CdIn2SnP4 (I-42m) by r2SCAN meta-GGA → hole mass (harmonic mean over directions) 0.170 m_e, shear modulus (Hill average) 33.23 GPa, Young's modulus (Hill average) 85.50 GPa, elastic constant C11 95.63 GPa, elastic constant C12 52.12 GPa, elastic constant C13 52.74 GPa